crystal & symmetry & functional & remark & formation energy [eV atom⁻¹] & expt. \\
\hline
Au$_2$CuIn & I4/mmm, no. 139 & PET-OMat-S (machine-learned potential) & - & -0.09 & - \\
ZrNbP & I4/mmm, no. 139 & optB88-vdW & - & -1.02 & - \\
MgAg$_2$GeS$_4$ & P$\bar{4}$2m, no. 111 & mBEEF & - & -0.61 & - \\
K$_3$WO$_3$F$_3$ & R3, no. 146 & PBEsol & - & -2.58 & - \\
Mn2InGa2 & Cmmm & AM05 & not the ground state; doubtful: it includes the strain energy of another functional's geometry & 0.12 & - \\
ZrMoS$_4$ & Pmmn, no. 59 & r²SCAN & doubtful: it includes the strain energy of another functional's geometry & -1.17 & - \\
Ca2Au2AsSb & P3m1 & OFR2 & - & -0.86 & - \\
InGa$_2$AlP$_4$ & Pmm2, no. 25 & SCAN & - & -0.48 & - \\
SrHfPd$_2$ & P4/mmm, no. 123 & HSE06 & - & -0.71 & - \\
V$_3$InO$_6$ & R3, no. 146 & HSE06 & - & -2.45 & - \\
La2Rh4ZnIn5 & Cmmm & PET-OMat-S (machine-learned potential) & - & -0.47 & - \\
Ta$_3$C$_2$Si & P6$_3$/mmc, no. 194 & r²SCAN & - & -0.61 & - \\
HgPb4S5 & R-3m & PBEsol & - & -0.44 & - \\
ScGaN$_2$ & R3m, no. 160 & LDA & doubtful: it includes the strain energy of another functional's geometry & -1.35 & - \\
MgAl$_2$SiO$_6$ & R$\bar{3}$, no. 148 & SCAN+rVV10 & - & -3.17 & - \\
CaF$_2$ & Pnma, no. 62 & PET-MAD-S 1.6 (machine-learned potential) & - & -4.23 & CaF2 (fluorite, Fm-3m): formation enthalpy = -1219.6 kJ/mol (298 K) \\